Simulation summary

antiferrodistortive strontium titanate, Mo_Ti, charge +2, atom: Ti with 6 O at 1.93 to 1.98 Å, 5.5 Å from the defect
functional: r2SCAN ΔSCF
remark: such values missed their lab check, which had only other elements
Ti 2p core-level shift (CLS) referenced to the ideal bulk crystal: 0.06 eV
Ti 2p BE shift due to initial-state effects, relative to the perfect lattice: 0.04 eV
core-hole screening component of the titanium 2p XPS chemical shift vs. the defect-free crystal: 0.02 eV